Task: estimate the r²SCAN result for the Hf₂NiP (101̄) surface (P2₁/m).
Answer: adsorption energy of the undissociated H₂ molecule with the r²SCAN meta-GGA -0.56 eV

Task: estimate the r²SCAN result for the Ti₃SnO₈ (101̄) surface (P2).
Answer: adsorption energy of the undissociated H₂ molecule with the r²SCAN meta-GGA -0.11 eV